Calculated properties

compound, symmetry, case, method, remark, result
an extra Re atom in amorphous Ir45Ta55, -, "relaxed from the largest voids, mean over sites", PBEsol on r2SCAN geometries, not checked against measurements; a learned potential made the glass, solution energy (against bulk Re) 0.48 eV; solution energy at the easiest hop's saddle (against bulk Re) 2.06 eV
Mo3Si, Pm-3n, Ni_{i} center, optB86b-vdW on r2SCAN geometries, not checked against measurements, solution energy (against bulk Ni) 4.47 eV
Ti2N, P42/mnm, Zr_{Ti} center, r²SCAN, not checked against measurements, solution energy (against bulk Zr and bulk Ti) 0.60 eV
amorphous phase of Ta3N5, -, "one He atom, at one cell's lowest site, centred 2.37 Å from the nearest atom of the undisturbed glass, closest contact He to N 2.45 Å", r2SCAN on r2SCAN+rVV10 geometries, not checked against measurements; a learned potential made the glass, "solution energy (from the free gas, negative if bound) 0.29 eV"
ZrSi2, Cmcm, Al_{i} center, PBEsol on r2SCAN geometries, not checked against measurements, solution energy (against bulk Al) 2.63 eV
HfN, Fm-3m, "Ir_{N} center, rich limits set by the pure elements or spontaneous vacancies, ignoring other compounds", r²SCAN, not checked against measurements, "solution energy (Hf-rich, Ir from bulk Ir) 3.26 eV; solution energy (N-rich, Ir from bulk Ir) 4.14 eV"
ScAl, Pm-3m, "Ge_{Al} center, rich limits set by the pure elements or spontaneous vacancies, ignoring other compounds", PBEsol on r2SCAN geometries, not checked against measurements, "solution energy (Sc-rich, Ge from bulk Ge) -1.19 eV; solution energy (Al-rich, Ge from bulk Ge) -0.26 eV"
excess Sn atom in a SiC:H dielectric with 42% H, -, "charge +1, Fermi level at mid-gap, mean over cells' lowest sites", r2SCAN+rVV10 on r2SCAN geometries, not checked against measurements; the glass is a bond-switching model, solution energy (against bulk Sn) 2.93 eV; solution energy (against a free Sn atom) -0.46 eV